Computed values

When orthorhombic Sb2NbAsO10 [Amm2, orthorhombic] is calculated with DFT (PBE), the volume per atom is 15.9 Å³ per atom.
We ran LDA (VWN) on the (1 1 1) face of Ni (nickel) (10.2 Å thick film) and found that its net spin moment is 0.64 μB per atom.